Calculated properties

PtCoFe6 (P4/mmm, #123) by GGA-PBE => density of states within about 0.2 eV of the Fermi energy 0.603 states/eV per atom, spin polarization near E_F -44.74 %, maximum local spin moment 2.754 μB
Ta3W2 (Fmmm, #69), under uniaxial strain of -1% in the [100] direction by GGA-PBEsol => density of states within about 0.2 eV of the Fermi energy 0.822 states/eV per atom, ΔE vs. the undeformed cell 1.481 meV per atom, uniaxial normal stress (compression negative) -2.594 GPa
NbGaCGe (P3m1, #156) by GGA-PBEsol => density of states within about 0.2 eV of the Fermi energy 0.475 states/eV per atom
SnVS4, two-dimensional crystal, uniaxial strain of +1% in the sheet plane, transverse to the shortest primitive vector by GGA-PBE => density of states within about 0.2 eV of the Fermi energy 0.429 states/eV per atom, spin polarization near E_F 61.11 %, maximum local spin moment 0.731 μB
V8CP (P4/mmm), at 6 GPa by LDA => density of states within about 0.2 eV of the Fermi energy 1.226 states/eV per atom
Hf2TiVN4 (P4mm), -3.6% uniaxial strain along [100] by revTPSS => density of states within about 0.2 eV of the Fermi energy 0.488 states/eV per atom
In3NPAs (P3m1, #156), (0001) plane strained biaxially by +4.5% by r2SCAN+D3(BJ) => density of states within about 0.2 eV of the Fermi energy 0.068 states/eV per atom
Pd3PtCo3W (P-4m2, #115) by r²SCAN => density of states within about 0.2 eV of the Fermi energy 0.670 states/eV per atom, spin polarization near E_F -44.16 %, maximum local spin moment 1.612 μB
MoNbCN (P3m1, #156) by LDA => density of states within about 0.2 eV of the Fermi energy 0.391 states/eV per atom, ⟨v_F⟩ 3.300 10⁵ m/s
Al2CuCo (P4/mmm, #123), P = 5 GPa by SCAN => density of states within about 0.2 eV of the Fermi energy 0.271 states/eV per atom, ⟨v_F⟩ 7.529 10⁵ m/s, spin polarization near E_F 7.21 %, maximum local spin moment 0.689 μB
Sn4Cu2AuCo (P3m1, #156) by LDA => density of states within about 0.2 eV of the Fermi energy 0.395 states/eV per atom
Sn2Ge3Si3 (Cm), -0.5% uniaxial strain along [100] by GGA-PBE => density of states within about 0.2 eV of the Fermi energy 0.036 states/eV per atom, ΔE vs. the undeformed cell 0.263 meV per atom, uniaxial normal stress (compression negative) -0.592 GPa
Pt (platinum) (Im-3m, #229) by AM05 => density of states within about 0.2 eV of the Fermi energy 0.948 states/eV per atom, ⟨v_F⟩ 6.867 10⁵ m/s, energy relative to the face-centred cubic (fcc) structure 119.9 meV per atom
CeMo2CSi2 (P4/mmm), +1.5% biaxial strain in the (110) plane, other dimensions held by GGA-PBEsol (remark: doubtful) => density of states within about 0.2 eV of the Fermi energy 0.849 states/eV per atom
monoclinic tungsten diphosphide by r2SCAN+rVV10 => density of states within about 0.2 eV of the Fermi energy 0.238 states/eV per atom
InGaNBi (P3m1) by rev-vdW-DF2 => density of states within about 0.2 eV of the Fermi energy 0.202 states/eV per atom, ⟨v_F⟩ 9.490 10⁵ m/s
RuRh (C2) by LDA => density of states within about 0.2 eV of the Fermi energy 0.962 states/eV per atom
GeVCSn (P3m1, #156), keeping the GeTaCSn lattice by GGA-PBE => density of states within about 0.2 eV of the Fermi energy 0.718 states/eV per atom, ⟨v_F⟩ 2.780 10⁵ m/s, spin polarization near E_F 47.82 %, maximum local spin moment 1.459 μB
infinite-layer CuCaO2 by revPBE => density of states within about 0.2 eV of the Fermi energy 0.181 states/eV per atom, ⟨v_F⟩ 6.571 10⁵ m/s
PbSe (lead selenide) (P63/mmc, #194) by LDA => density of states within about 0.2 eV of the Fermi energy 0.042 states/eV per atom
AgGeF6 (P-1, #2), keeping the AgSnF6 lattice by LDA (remark: doubtful) => density of states within about 0.2 eV of the Fermi energy 1.008 states/eV per atom
TiZrRuN3 (P3m1, #156) by LAK => density of states within about 0.2 eV of the Fermi energy 0.372 states/eV per atom
NiFe7 (Im-3m, #229), (111) plane strained biaxially by +1.6% by GGA-PBE => density of states within about 0.2 eV of the Fermi energy 0.886 states/eV per atom, spin polarization near E_F -28.84 %, maximum local spin moment 2.660 μB, ΔE vs. the undeformed cell 5.206 meV per atom, average of the two in-plane principal stresses (tension taken as positive) 4.918 GPa
TiMo3N4 (R-3m, #166), keeping the Zr3TiN4 lattice by GGA-PBE => density of states within about 0.2 eV of the Fermi energy 0.757 states/eV per atom
TaCo6GeSi (P-6, #174) by GGA-PBEsol => density of states within about 0.2 eV of the Fermi energy 1.087 states/eV per atom, maximum local spin moment 0.719 μB
Sn2Nb3Ta3 (Pmm2, #25) by PW91 => density of states within about 0.2 eV of the Fermi energy 1.171 states/eV per atom
ZrN (zirconium nitride) (P63/mmc, #194), keeping the NbN lattice by LDA => density of states within about 0.2 eV of the Fermi energy 0.311 states/eV per atom, ⟨v_F⟩ 5.114 10⁵ m/s
Au2Sc (Fd-3m, #227) by GGA-PBEsol => density of states within about 0.2 eV of the Fermi energy 1.385 states/eV per atom
tetragonal BaFe2As2 (I4/mmm) by r²SCAN (remark: doubtful) => density of states within about 0.2 eV of the Fermi energy 0.600 states/eV per atom
InMn6Sb (P-6m2, #187), spin-polarized, FM by MS2 => density of states within about 0.2 eV of the Fermi energy 0.673 states/eV per atom, spin polarization near E_F -12.81 %, maximum local spin moment 1.730 μB
Zn2SeTe (R-3m, #166) by AM05 => density of states within about 0.2 eV of the Fermi energy 0.303 states/eV per atom, ⟨v_F⟩ 6.498 10⁵ m/s
ZnCo (Pm-3m) by WC => density of states within about 0.2 eV of the Fermi energy 1.462 states/eV per atom, ⟨v_F⟩ 2.100 10⁵ m/s, spin polarization near E_F -78.64 %, maximum local spin moment 0.644 μB